Calculated properties

Formula	Space group	System	Functional	Remark	Result
hexagonal Ta2N	P-31m, no. 162	Ba replacing Ta (Ba_Ta), 1 in every 18 substituted	AM05	-	density of states within about 0.4 eV of the Fermi level 0.368 states/eV per atom
Sn2Zr2S7Se	Pm, no. 6	2D sheet, 1 ML	GW (G0W0 from PBEsol)	-	calculated smallest direct gap 1.640 eV
MnCs2F2Cl4	I4/mmm, no. 139	(100) slab, t_film = 6.9 Å	HSE06	-	largest spin moment on one atom 2.835 μB
Ba2N	R-3m	(10-11) surface, 10.1 Å film	HSE06	-	work function 1.95 eV
Mg3ZnO4	Imm2	neutral Cu interstitial, 32-atom cell, from the pure elements	HSE06	doubtful: it includes the strain energy of another functional's geometry	defect formation energy 5.57 eV
Ti5Si3	P63/mcm	In substituting for Si, 1 in 12	HSE06	-	density of states within about 0.4 eV of the Fermi level 0.424 states/eV per atom
Co16Ir4AlTi3	P-43m, no. 215	-	PBEsol+DMFT	-	calculated band gap 0.00 eV
LaY6SbO12	R-3, no. 148	-	PBEsol	doubtful: the cell and its end members may not have kept one structure	energy of mixing from Y3SbO6 and Y3LaO6 in the R-3 structure 7.929 meV/atom